Compound	Space group	Case	Theory	Remark	Result
half-Heusler YPtSb	-	-	SevenNet-l3i5 (machine-learned potential)	-	Voigt–Reuss–Hill shear modulus 37.52 GPa; isotropic Young's modulus in the Voigt–Reuss–Hill (VRH) scheme 100.0 GPa; elastic stiffness c11 147.0 GPa; elastic stiffness c12 76.02 GPa; elastic stiffness c44 38.94 GPa; ν_H 0.333
orthorhombic Mg3ZnF8	Pmmm, No. 47	neutral Mg vacancy (site 3 of 3), 36-atom supercell	DFT-PBE	-	largest atomic spin magnetic moment 0.275 Bohr magnetons
orthorhombic WTi3O8	Cmmm, No. 65	neutral O vacancy (site 3 of 3), 24-atom supercell	PW91	doubtful	mean density of states in a window of roughly ±0.4 eV centred on E_F 0.430 states/eV per atom
trigonal Ga5AlN6(10-10) slab	P31m, No. 157	film thickness 9.6 Å	HSE06@PBE	-	computed minimum direct band gap 3.151 eV
6R-TaS2	-	isolated sheet, 4 layers thick	optB88-vdW	-	mean density of states in a window of roughly ±0.2 eV centred on E_F 0.586 states/eV per atom
orthorhombic BaCO3(001) slab	Pnma, No. 62	film thickness 17.7 Å	PBE+D3(BJ)	-	E_vac − E_CBM 0.5 eV
tetragonal YFe2B2(100) slab	I4/mmm, No. 139	film thickness 3.6 Å	vdW-DF-cx	doubtful: it includes the strain energy of another functional's geometry	surface formation energy 2.8 J/m^2
orthorhombic CoNiSi	Pnma, No. 62	-	SevenNet-l3i5 (machine-learned potential)	-	cell volume per atom 11 Å³ per atom
Ag3In	-	thin (111)-oriented layer, ≈10 Å thick, In → Au substitution at the outermost In sites	DFT-PBE	doubtful	mean density of states in a window of roughly ±0.2 eV centred on E_F 0.404 states/eV per atom
trigonal InAl2As3(11-20) slab	P3m1, No. 156	film thickness 8.3 Å	optB86b-vdW	doubtful: it includes the strain energy of another functional's geometry	surface formation energy 0.8 J/m^2
tetragonal BVS4	I-4, No. 82	Ge on the vanadium site, site fraction 1/5	PET-OMat-S (machine-learned potential)	-	substitution energy E_sub 1.4 eV
Li2TaNbO6	R3	-	HSE06@PBE	-	computed band-gap energy 5.5 eV